α-cristobalite SiO2(101) with 4.9 single Si-OH groups per nm², reaction O-AlMeCl* + O3 → O-AlCl(CH2-OOOH)* (oxidant's insertion; following O-H* + AlMe2Cl → O-AlMeCl* + CH4; the grafted Al is bonded to one O and one OH of the surface), surface cell area 1.63 nm² / transition-state theory on RPBE//r2SCAN+rVV10 (remark: not checked against measurements; one determinant describes ozone poorly; the saddle may be that of another motion) / log10 of the rate in s⁻¹ per unoccupied site for gas-phase reactant at 1 Torr crossing the barrier at 100 °C -8.0 / log10 of the rate in s⁻¹ per unoccupied site for gas-phase reactant at 1 Torr crossing the barrier at 200 °C -5.9 / log10 of the rate in s⁻¹ per unoccupied site for gas-phase reactant at 1 Torr crossing the barrier at 300 °C -4.5 / log10 of the rate in s⁻¹ per unoccupied site for gas-phase reactant at 1 Torr crossing the barrier at 400 °C -3.4
H-Si(110) surface with each top Si atom singly terminated, etch step (*Si)(*SiH)2Si(CH3) + H2O(g) → (*Si)(*SiH)Si(CH3)(OH) + *SiH2 (H2O breaking the Si-Si chain bond), 1.25 nm² supercell / transition-state theory on HSE06-D3(BJ)//r2SCAN+rVV10 with a CCSD(T) cluster correction (remark: r2SCAN+rVV10 missed its lab check on barriers) / log10 of the forward rate per vacant site (s⁻¹) from the gas at a reactant partial pressure of 1 Torr and 25 °C -42.5 / log10 of the forward rate per vacant site (s⁻¹) from the gas at a reactant partial pressure of 1 Torr and 250 °C -23.4 / log10 of the forward rate per vacant site (s⁻¹) from the gas at a reactant partial pressure of 1 Torr and 600 °C -13.2 / log10 of the rate constant in s⁻¹ for passage from the adsorbed state through the TS at 25 °C -36.1